Computed values

Compound, Space group, Case, Method, Room-temperature resistivity [μΩ·cm]
TiZrN2, P-6m2, on the lattice of HfZrN2, PBEsol, 26.6